Calculated properties

CsTaO$_3$ [P4mm, no. 99] was studied in DFT-r2SCAN, where its static k value equals 15.3.
When BaTa2O6 (phase not stated) is measured, the static permittivity is 22 (film, sputtered). BaTa$_2$O$_6$ [P-31m, no. 162] was studied in r²SCANh, where its static k value equals 14.9.
Within DFT-r2SCAN, Mg2Sn(CN2)N2 [P-3m1] is found to have a static k value of 14.7.
Experimentally, GeO2 (phase not stated) has a static permittivity of 7.44 (in the basal plane, 298 K, infrared). Within B3LYP, GeO$_2$ [C2/c, no. 15] is found to have a static k value of 6.8.
GeSiO$_4$ [I-4, no. 82] was studied in DFT-r2SCAN, where its static k value equals 4.3.
Within HSEsol, HfGeS$_4$ [Pnma, no. 62] is found to have a static k value of 12.0.
Mg$_2$Ga$_2$(CN$_2$)$_5$ [P1, no. 1] was studied in r²SCANh, where its static k value equals 8.6.
MnInAlS$_4$ [I-4, no. 82] was studied in r²SCAN, with HSE06's ε∞, where its static k value equals 7.8.